Simulation summary

intermetallic Co8Ni23Sn (space group P4/mmm, no. 123) by DFT-r2SCAN → E_f 0.03 eV atom⁻¹
Ti6C2O (space group P42/mnm, no. 136) by DFT-r2SCAN → cell volume per atom 12.8 Å³ per atom
intermetallic NbPt8 (110) (space group I4/mmm, no. 139) by the study of adsorption in BEEF-vdW (on RPBE's structures) → Bayesian error estimate σ for the adsorption energy of hydrogen (BEEF-vdW) 0.08 eV, Bayesian error estimate σ for the adsorption energy of sulfur (BEEF-vdW) 0.21 eV, BEEF-vdW ensemble uncertainty in the adsorption energy difference between H and S 0.19 eV
intermetallic BaAg (101) (space group Pnma, no. 62) by DFT-r2SCAN → surface energy γ 0.45 J m-2